Computed values

r2SCAN run on CaIrO3 (Pnma), (100) surface, ending in 2 O over Ca finished: surface formation energy = 1.54 J/m²
r2SCAN+rVV10 run on (101) MgInBr3 surface (Pnma), top layer In, then Br, In, 2 Br and Mg finished: surface formation energy = 0.24 J/m²
r2SCAN run on (111) Sr2Zn2As3 surface (C2/m), top layer Sr, then Zn finished: surface formation energy = 0.57 J/m²
r2SCAN run on (0001) Y9Al3O2 surface (P-3m1), top layer Y3Al, then O finished: surface formation energy = 1.07 J/m²